Simulation summary

Compound, Space group, System, Method, Remark, Surface energy γ [J/m^2]
FeGa (001) surface, "Pmna, No. 53", -, DFT-r2SCAN, -, 1.11
half-Heusler yttrium platinum antimonide (100) surface, -, -, DFT-r2SCAN, may be polar, 1.27
O13Si4V2 (1-10) surface, "P1, No. 1", -, DFT-r2SCAN, may be polar, 1.35
L10 iron palladium (201) surface, -, -, DFT-r2SCAN, -, 1.92
Ni3Sc (100) surface, "Pmc21, No. 26", -, DFT-r2SCAN, -, 2.05
BeCd3Te4 (103) surface, "I-42m, No. 121", -, r2SCAN+rVV10, -, 0.55
HfLaO6ScSr (112) surface, "Pc, No. 7", -, DFT-r2SCAN, -, 1.35
Cr3Cu2IrSe8 (100) surface, "P4332, No. 212", -, DFT-r2SCAN, -, 0.67
MnO5Sn2 (10-1) surface, "Cc, No. 9", -, DFT-r2SCAN, may be polar, 1.16
La8N16SrZr7 (001) surface, "P1, No. 1", -, DFT-r2SCAN, -, 1.16
GaZr3 (118) surface, "Pmma, No. 51", -, DFT-r2SCAN, -, 1.69
Al2CuN4P (112) surface, "I-42m, No. 121", -, r2SCAN+rVV10, may be polar, 2.83
BGeNi4 (210) surface, "Pnma, No. 62", spin-restricted, DFT-r2SCAN, -, 1.82
Mg2CdBeS4, Pmn21, (110) surface, r2SCAN+rVV10, -, 0.65
Au4Ta3 (001) surface, "I4/mmm, No. 139", -, DFT-r2SCAN, -, 1.22
O8SiSn6 (10-10) surface, "P63mc, No. 186", -, DFT-r2SCAN, -, 0.24
dysprosia (111) surface, "Pnma, No. 62", -, DFT-r2SCAN, -, 1.21
Mg4Nb2O9, P-3c1, (10-11) surface, DFT-r2SCAN, -, 1.34
Ga4Ir2RuSn (102) surface, "P-4n2, No. 118", -, DFT-r2SCAN, -, 1.55
La2NaO6Sb (010) surface, "P21/c, No. 14", -, DFT-r2SCAN, -, 1.14
BaPbS2, I41/amd, (105) surface, r2SCAN+rVV10, -, 0.46
CdS6Ta3 (0001) surface, "P6322, No. 182", -, DFT-r2SCAN, -, 0.44
Sr4SnTeSe, I212121, (100) surface, r2SCAN+rVV10, -, 0.56
IMo2TaTe5 (010) surface, "Pmmn, No. 59", -, r2SCAN+rVV10, -, 0.19